- SrN6 [Fddd]: r²SCAN calculated band gap 4.12 eV
- Cd3ZnTe3S [Pmm2]: HSE calculated minimum direct band gap 1.281 eV
- NbAuAl [P6_3/mmc]: GGA-PBEsol E_form -0.32 eV/atom
- Mg3ZnO4 [Pmmm], biaxially strained by +2.4% in the (001) plane: HSE calculated band gap 4.63 eV